Calculated properties

Crystal  Functional  Remark  AR [fΩ m²]  Mean electron reflectivity [%]  Areal Landauer conductance [×10¹⁵ S/m²]
Σ39 (752)[-111] symmetric tilt grain boundary in fcc Ir  PBEsol + Landauer transport  the same calculation in r2SCAN missed its lab check  0.613  55.4  0.9031
Σ31 (7-32)[11-2] symmetric tilt grain boundary in fcc Rh  PBEsol + Landauer transport  the same calculation in r2SCAN missed its lab check  0.338  44.2  1.307